When a surface O atom (bonded to 3 Al; 2.4 Å below the surface's top heavy atom; one of 14 alike) of fluorinated α-Al2O3(0001), with 5.1 terminal F and 5.1 bridging F per nm² is calculated with r2SCAN+rVV10, the shortest O–Al bond length is 1.75 Å and the max. O-Al bond distance is 1.89 Å.